Simulation summary

1. V_Ga near the SiO2/Al0.25Ga0.75N interface on the polar faces of Al0.25Ga0.75N, at 5.8 Å into Al0.25Ga0.75N off interface 1, the Al0.25Ga0.75N (0001) metal-polar face bordering SiO2, with bonds to 4 N: HSE06 (remark: one site in one model; this method missed its lab check) vertical charge transition level above the Al0.25Ga0.75N VBM (charge 0 → -1) 2.08 eV, Franck-Condon shift in the final state of the 0 → -1 charge transition 0.57 eV, vertical charge transition level above the Al0.25Ga0.75N VBM (charge -1 → 0) 0.94 eV, Franck-Condon shift in the final state of the -1 → 0 charge transition 0.57 eV, configuration coordinate displacement ΔQ for the 0/-1 transition 2.7 amu^½ Å
2. an Al vacancy near the interface of Al2O3 on Al0.25Ga0.75N(0001), 4.1 Å into the Al0.25Ga0.75N from interface 2, the N face, (000-1), of Al0.25Ga0.75N against Al2O3, at a site bonded to 4 N: HSE06 (remark: one site in one model; a metastable level; a broken-symmetry spin state; this method missed its lab check) vertical charge transition level above the Al0.25Ga0.75N VBM (charge +1 → 0) 1.31 eV, Franck-Condon shift in the final state of the +1 → 0 charge transition 0.43 eV, vertical charge transition level above the Al0.25Ga0.75N VBM (charge 0 → +1) 0.37 eV, Franck-Condon shift in the final state of the 0 → +1 charge transition 0.51 eV, configuration coordinate displacement ΔQ for the +1/0 transition 1.7 amu^½ Å